Simulation summary

| Compound | Space group | Theory | Result |
|---|---|---|---|
| CuIn3Sb2Te2 | P-4m2 | r2SCAN+rVV10 with the gap of HSE06, with independent particles | extinction coefficient κ of the film at a wavelength of 193 nm 2.16; real part of the film's complex refractive index at 193 nm 1.27 |
| O8V2Zn3 | P-1 | r2SCAN+U with the gap of HSE06, with independent particles | extinction coefficient κ of the film at a wavelength of 193 nm 0.85; real part of the film's complex refractive index at 193 nm 2.44 |
| orthorhombic perovskite AlO3Sc | - | r2SCAN with the gap of HSE06, with independent particles | extinction coefficient κ of the film at a wavelength of 193 nm 0.00; real part of the film's complex refractive index at 193 nm 2.42 |
| S2ScY | R-3m | r2SCAN, with independent particles | extinction coefficient κ of the film at a wavelength of 193 nm 1.60; real part of the film's complex refractive index at 193 nm 2.28; thickness for OD 3 at 193 nm 65 nm |
| BaBi4Mg5 | P-3m1 | r2SCAN with the gap of HSE06, with independent particles | extinction coefficient κ of the film at a wavelength of 193 nm 2.00; real part of the film's complex refractive index at 193 nm 0.72 |
| As8Se3 | R-3m | r2SCAN+D4, with independent particles | extinction coefficient κ of the film at a wavelength of 193 nm 2.18; real part of the film's complex refractive index at 193 nm 0.79 |
| BC8 Si | - | r2SCAN, with independent particles | extinction coefficient κ of the film at a wavelength of 193 nm 2.83; real part of the film's complex refractive index at 193 nm 0.85; thickness for OD 3 at 193 nm 39 nm |
| Cu2Ni3Se8 | C2/m | r2SCAN, with independent particles | extinction coefficient κ of the film at a wavelength of 193 nm 1.19; real part of the film's complex refractive index at 193 nm 1.94 |